DFT results

Calculations on WMoCuAl9 (space group P312) with r²SCAN yield a cell parameter a of 4.861 angstrom and a cell parameter along the c axis of 8.717 angstrom.
Calculations on La2Au4CuGa3 (space group P-4m2) with PBEsol yield a cell parameter a of 4.437 angstrom and a cell parameter along the c axis of 10.19 angstrom.
With r²SCAN, we obtain for PtPd2Al (space group I4/mcm) a cell parameter a of 5.386 angstrom and a cell parameter along the c axis of 8.033 angstrom.
With r²SCAN, we obtain for the Cd_Zn defect (site 3 of 6) in ZnSe (space group Cm) (1 in 18) a cell parameter a of 6.968 angstrom, a lattice constant b of 4.022 angstrom, a cell parameter along the c axis of 19.88 angstrom, a mean distance between the dopant and its 4 nearest neighbours of 2.612 angstrom and a volumetric strain based on volume per atom of 1.387 %.
With r²SCAN, we obtain for the Li_Pd defect (site 3 of 3) in Pd5Au2Cu (space group Pbam) (1 in 20) a cell parameter a of 5.563 angstrom, a lattice constant b of 11.10 angstrom, a cell parameter along the c axis of 3.910 angstrom, a mean distance between the dopant and its 12 nearest neighbours of 2.754 angstrom and a volumetric strain based on volume per atom of -0.511 %.
Calculations on the Te_Se defect (site 2 of 2) in Cd2Zn2SSe3 (space group Amm2) (1 in 12) with r²SCAN yield a cell parameter a of 4.103 angstrom, a lattice constant b of 8.278 angstrom, a cell parameter along the c axis of 11.84 angstrom, a mean distance between the dopant and its 4 nearest neighbours of 2.689 angstrom and a volumetric strain based on volume per atom of 1.423 %.
With r²SCAN+D3(BJ), we obtain for VSn2TaSe8 (space group P2/m) a cell parameter a of 6.655 angstrom, a lattice constant b of 3.639 angstrom, a cell parameter along the c axis of 12.02 angstrom, a calculated density of 6.283 g/cm3, a ⟨dNN⟩ of 2.593 angstrom and a conventional unit-cell parameter β of 90.01 degrees.
With r²SCAN, we obtain for Ag2HgSiS4 (space group Pmn21) a cell parameter a of 7.667 angstrom, a lattice constant b of 7.038 angstrom and a cell parameter along the c axis of 6.636 angstrom.
With r²SCAN, we obtain for La3Rh9B2Ge (space group P-3m1) a cell parameter a of 6.142 angstrom and a cell parameter along the c axis of 7.644 angstrom.
With r²SCAN, we obtain for CdHg3Te4 (space group Pmn21) a cell parameter a of 9.275 angstrom, a lattice constant b of 8.033 angstrom and a cell parameter along the c axis of 7.621 angstrom.
With r²SCAN, we obtain for the Cu_Al defect (11-fold site) in delta-Pd2Al3 (16.7% Cu) a cell parameter a of 4.185 angstrom, a cell parameter along the c axis of 5.175 angstrom, a mean distance between the dopant and its 11 nearest neighbours of 2.744 angstrom and a volumetric strain based on volume per atom of -1.222 %.
With PBEsol, we obtain for the Fe_Co defect in MnCoNi2 (space group P4/mmm) (12.5% Fe) a cell parameter a of 3.459 angstrom, a cell parameter along the c axis of 3.549 angstrom, a mean distance between the dopant and its 12 nearest neighbours of 2.477 angstrom and a volumetric strain based on volume per atom of 0.385 %.
With r²SCAN, we obtain for the Ni_Pt defect (11-fold site) in Pt7ZnSi2 (space group I4/mmm) (1 in 21) a cell parameter a of 3.948 angstrom, a cell parameter along the c axis of 19.33 angstrom, a mean distance between the dopant and its 2 nearest neighbours of 2.336 angstrom and a volumetric strain based on volume per atom of -0.954 %.
Calculations on Si substituting for P (site 1 of 6) in In2GaP3 (space group Cm) (16.7% Si) with r²SCAN yield a cell parameter a of 15.22 angstrom, a lattice constant b of 4.050 angstrom, a cell parameter along the c axis of 9.796 angstrom, a mean distance between the dopant and its 4 nearest neighbours of 2.494 angstrom and a volumetric strain based on volume per atom of 1.218 %.
With r²SCAN+D3(BJ), we obtain for the Cl_Br defect in YbOBr (space group P4/nmm) (1 in 8) a cell parameter a of 3.724 angstrom, a mean distance between the dopant and its 17 nearest neighbours of 3.485 angstrom and a volumetric strain based on volume per atom of -1.205 %.
Calculations on Hf3Rh2Al3 (space group P-62m) with r²SCAN yield a cell parameter a of 7.129 angstrom and a cell parameter along the c axis of 3.262 angstrom.
With r²SCAN, we obtain for Ti5V3Al2N6 (space group P3m1) a cell parameter a of 2.958 angstrom.
With PBEsol, we obtain for In3Ga (space group Fmmm) (remark: doubtful: the k-mesh, or the interpolation on it, may be too coarse) a cell parameter a of 6.590 angstrom, a lattice constant b of 6.600 angstrom, a cell parameter along the c axis of 8.704 angstrom and a ⟨dNN⟩ of 3.189 angstrom.
Calculations on Sc3RhGa2 (space group P4/mmm) with r²SCAN yield a cell parameter a of 3.310 angstrom and a cell parameter along the c axis of 9.833 angstrom.
Calculations on double perovskite Ca2FeSbO6 with HSE06 (remark: not the ground state) yield a cell parameter a of 5.423 angstrom, a lattice constant b of 5.547 angstrom and a cell parameter along the c axis of 9.431 angstrom.
With HSE06, we obtain for Pt substituting for Hf in tetragonal SrHfO3 (space group I4/mcm) (12.5% Pt) a cell parameter a of 5.721 angstrom, a cell parameter along the c axis of 8.242 angstrom, a mean distance between the dopant and its 6 nearest neighbours of 2.019 angstrom and a volumetric strain based on volume per atom of -1.425 %.
Calculations on AgCuHgGeSe4 (space group I-4) with r²SCAN yield a cell parameter a of 5.918 angstrom and a cell parameter along the c axis of 11.34 angstrom.
With r²SCAN, we obtain for Fe4Co (space group P-3m1) a cell parameter a of 2.432 angstrom and a cell parameter along the c axis of 19.28 angstrom.
With r²SCAN, we obtain for the In_Ca defect (site 2 of 2) in Ca2ZrSnN4 (space group P2/m) (1 in 8) a cell parameter a of 5.743 angstrom, a lattice constant b of 3.294 angstrom, a cell parameter along the c axis of 5.898 angstrom, a mean distance between the dopant and its 6 nearest neighbours of 2.410 angstrom and a volumetric strain based on volume per atom of -0.756 %.
With r²SCAN, we obtain for the Al_Fe defect in FeCo2Ga (space group Fm-3m) (1 in 8) a cell parameter a of 5.673 angstrom, a mean distance between the dopant and its 8 nearest neighbours of 2.475 angstrom and a volumetric strain based on volume per atom of 0.099 %.
With HSE06, we obtain for Hg2Zn3Se5 (space group Cm) a cell parameter a of 7.199 angstrom, a lattice constant b of 4.157 angstrom and a cell parameter along the c axis of 17.27 angstrom.
Calculations on the Sn_Al defect in Ti2AgAl3 (space group R-3m) (1 in 12) with r²SCAN yield a cell parameter a of 5.256 angstrom, a cell parameter along the c axis of 12.41 angstrom, a mean distance between the dopant and its 6 nearest neighbours of 2.714 angstrom and a volumetric strain based on volume per atom of 1.844 %.
With r²SCAN, we obtain for Rh6Bi3Te8Se (space group P1) (far pair) a cell parameter a of 9.635 angstrom, a lattice constant b of 9.631 angstrom, a cell parameter along the c axis of 9.658 angstrom and a minimum distance between the two selenium atoms of 5.721 angstrom.
With r²SCAN, we obtain for Ca3Pd4Al4 (space group I-42m) a cell parameter a of 7.716 angstrom and a cell parameter along the c axis of 7.715 angstrom.
Calculations on a (101) film of TiAg (about 14 Å thick) with PBEsol yield a cell parameter a of 2.867 angstrom, a lattice constant b of 8.572 angstrom, a ⟨dNN⟩ of 2.792 angstrom and a thickness excluding van der Waals radii of 12.76 angstrom.
Calculations on Y2ZnGeN4 (space group Pm) with r²SCAN yield a cell parameter a of 5.254 angstrom, a lattice constant b of 3.477 angstrom and a cell parameter along the c axis of 6.864 angstrom.
Calculations on half-Heusler ZrNiGe with HSE06 yield a cell parameter a of 5.843 angstrom, a calculated density of 7.412 g/cm3, a ⟨dNN⟩ of 2.530 angstrom and a mean nearest-neighbour (NN) distance of zirconium for a coordination number of 4 of 2.530 angstrom.